Calculated properties

With ωB97M-V//ωB97X-D3(BJ), we obtain for the gas-phase dissociation Sb(SMe)3⁻ → Sb(SMe)2 + SMe⁻ (remark: not checked against measurements) a dissociation energy at 0 K of 1.37 eV. Calculations on the gas-phase dissociation NbF5(NMe3)⁻ → NbF5⁻ + NMe3 with ωB97M-V//ωB97X-D3(BJ) (remark: not checked against measurements) yield a dissociation energy at 0 K of 0.84 eV. Calculations on the gas-phase dissociation BMe2(OPh)⁺ → BMe(OPh) + CH3⁺ with ωB97M-V//ωB97X-D3(BJ) (remark: not checked against measurements) yield a dissociation energy at 0 K of 5.99 eV. With ωB97M-V//ωB97X-D3(BJ), we obtain for the gas-phase dissociation SbH2(NEt2)⁻ → SbH2⁻ + NEt2 (remark: not checked against measurements; the ion is at best metastable) a dissociation energy at 0 K of 0.40 eV. With ωB97M-V//ωB97X-D3(BJ), we obtain for the gas-phase dissociation ZrF2(NMe2)2⁺ → ZrF2(NMe2) + NMe2⁺ (rearranged) (remark: not checked against measurements) a dissociation energy at 0 K of 1.84 eV. With ωB97M-V//ωB97X-D3(BJ), we obtain for the gas-phase dissociation SeCl(OtBu)⁻ → Se(OtBu) + Cl⁻ (remark: not checked against measurements) a dissociation energy at 0 K of 0.71 eV. With ωB97M-V//ωB97X-D3(BJ), we obtain for the gas-phase dissociation MnCp(CO)2(N2)⁺ → Mn(CO)2(N2) + Cp⁺ (remark: not checked against measurements; the double hybrid and the other functionals disagree) a dissociation energy at 0 K of 5.67 eV. Calculations on the gas-phase dissociation YPhCl2⁺ (rearranged) → YPhCl⁺ + Cl with ωB97M-V//ωB97X-D3(BJ) (remark: not checked against measurements) yield a dissociation energy at 0 K of 3.41 eV. With ωB97M-V//ωB97X-D3(BJ), we obtain for the gas-phase dissociation CrO2(OH)(OiPr)⁺ → CrO2(OH)⁺ + OiPr (remark: not checked against measurements; the double hybrid and the other functionals disagree; the ion is at best metastable) a dissociation energy at 0 K of 3.43 eV. Calculations on the gas-phase dissociation SMe⁺ (rearranged) → CH3⁺ + S (parent molecule: methanethiyl radical) with ωB97M-V//ωB97X-D3(BJ) (remark: not checked against measurements) yield a dissociation energy at 0 K of 5.06 eV. With ωB97M-V//ωB97X-D3(BJ), we obtain for the gas-phase dissociation SiF3(iPr-amd)⁺ → SiF2(iPr-amd)⁺ + F (iPr-amd: N,N'-diisopropylacetamidinato) (remark: not checked against measurements) a dissociation energy at 0 K of 3.17 eV. With ωB97M-V//ωB97X-D3(BJ), we obtain for the gas-phase dissociation AsMe2(tBu)⁺ → AsMe(tBu) + CH3⁺ (remark: not checked against measurements) a dissociation energy at 0 K of 4.84 eV. With ωB97M-V//ωB97X-D3(BJ), we obtain for the gas-phase dissociation Hf(NMe2)3(OMe)⁺ → Hf(NMe2)2(OMe) + NMe2⁺ (rearranged) (remark: not checked against measurements) a dissociation energy at 0 K of 2.83 eV. Calculations on the gas-phase dissociation TiPh(OMe)3⁻ → Ti(OMe)3 + Ph⁻ with ωB97M-V//ωB97X-D3(BJ) (remark: not checked against measurements) yield a dissociation energy at 0 K of 2.44 eV. With ωB97M-V//ωB97X-D3(BJ), we obtain for the gas-phase dissociation VH(NHMe)3⁺ → VH(NHMe)2 + NHMe⁺ (rearranged) (remark: not checked against measurements; unsure, as CCSD(T) disagrees) a dissociation energy at 0 K of 2.40 eV. With ωB97M-V//ωB97X-D3(BJ), we obtain for the gas-phase dissociation PMe2(SiMe3)⁺ → PMe2⁺ + SiMe3 (remark: not checked against measurements) a dissociation energy at 0 K of 3.61 eV. Calculations on the gas-phase dissociation AsMe2(NEt2)⁺ → AsMe2 + NEt2⁺ (rearranged) with ωB97M-V//ωB97X-D3(BJ) (remark: not checked against measurements) yield a dissociation energy at 0 K of 0.28 eV. Calculations on the gas-phase dissociation CrO2H(NMe2)⁺ (rearranged) → CrO2(NMe2) + H⁺ with ωB97M-V//ωB97X-D3(BJ) (remark: not checked against measurements; unsure, as CCSD(T) disagrees; the double hybrid and the other functionals disagree; spin-contaminated) yield a dissociation energy at 0 K of 9.12 eV.